When Ba$_2$Cu$_3$Zn (Fmmm) is calculated with r2SCAN, the unscreened Drude ħω_p is 4.13 eV, the smallest eigenvalue of the unscreened plasma frequency tensor is 3.31 eV, the lowest plasmon energy is 6.50 eV, the LSPR quality factor −ε′/ε″ (λ = 633 nm) is 0.68, the solar energy absorption of an opaque layer is 39 % and the luminous transmittance of a 10 nm thick film is 39 %.